Computed values

GaAs(110) slab with 4.4 HCl per nm² adsorbed on its originally bare surface, 1.35 nm² cell; r²SCAN+rVV10 (remark: from a provisional projection); mean ICOHP of the intact back bonds to As before the modification (surface Ga bonded to 1 Cl of the added atoms): -5.45 eV; mean ICOHP of the intact back bonds to As after the modification (surface Ga bonded to 1 Cl of the added atoms): -4.98 eV